First-principles data

[DFT-HSE06] Mo1 O8 Ta3 (space group I4/mmm, no. 139) (remark: doubtful): calculated Eg = 0.66 eV
[DFT-PBEsol] ordered Zr₀.₅Ti₀.₅Co (space group Fm3̄m, no. 225), -2.4% biaxial strain in the (111) plane: mean density of states in a window of roughly ±0.2 eV centred on EF = 1.207 states/eV per atom, average vF = 2.976 10⁵ m/s, maximum atom-resolved spin moment = 0.009 μB, total energy per atom referenced to zero strain = 5.954 meV per atom, mean in-plane stress (negative in compression) = -1.996 GPa
[DFT-r2SCAN] scandium aluminate (space group P2₁/m, no. 11): ΘD (elastic) = 701.1 K
[PET-MAD-S 1.6 (machine-learned potential)] F7 Sr1 Ta1 (space group P2₁/m, no. 11): formation enthalpy = -3.85 eV/atom
[mTASK] vacancy-ordered double perovskite Rb₂SeBr₆, at 2 GPa: directionally averaged hole effective mass (harmonic mean) = 1.626 m_0
[DFT-PBEsol] Cd7HgS7Se (space group R3m), +1% uniaxial strain along [0001]: total energy per atom referenced to zero strain = 0.449 meV per atom, uniaxial tensile stress (negative in compression) = 0.677 GPa
[DFT-r2SCAN] Ti4Ru2Fe4Ir2Zn3Ga (space group Fmm2), at 2 GPa (remark: doubtful): V/N = 13.5 Å³/atom
[DFT-PBEsol] Al2 C2 Cr1 Nb3 (space group P3m1, no. 156): formation enthalpy = -0.47 eV/atom
[DFT-PBEsol] Mn1 Pd9 Ta2 (space group I4/mmm, no. 139), I4/mmm order with 67% unlike pairs (remark: not the ground state): mean density of states in a window of roughly ±0.4 eV centred on EF = 0.521 states/eV per atom, spin polarization near the Fermi level = 5.16 %, Voigt–Reuss–Hill shear modulus = 100.5 GPa, Hill Young's modulus EH = 261.3 GPa, maximum phonon frequency at Γ (simulation cell) = 244.8 1/cm, maximum atom-resolved spin moment = 4.190 μB
[SCAN] Al1 As4 Ga5 P2 (space group Pmm2, no. 25), +1.8% shear strain between [010] and [001] (remark: doubtful): electron band mass = 0.09 m_0
[rSCAN] SnO2 (space group Fd-3m): calculated Eg = 2.57 eV [measured: SnO2 (rutile, P42/mnm): band gap 3.5 eV]
[MACE-MPA-0 (machine-learned potential)] PtPd5 (space group P-62m): bulk modulus B0 = 158 GPa
[HSEsol] beta-oxygen (remark: doubtful): directionally averaged hole effective mass (harmonic mean) = 4.865 m_0
[HSE06+D3(BJ)] H1 In1 Se1 (space group P1̄, no. 2): calculated lowest direct bandgap = 2.161 eV
[DFT (LDA)] MgRh2Zn3Si2 (space group P3m1): mean density of states in a window of roughly ±0.2 eV centred on EF = 0.190 states/eV per atom
[DFT-HSE06] F2 H4 In1 Lu1 (space group I4/mmm, no. 139): calculated Eg = 3.16 eV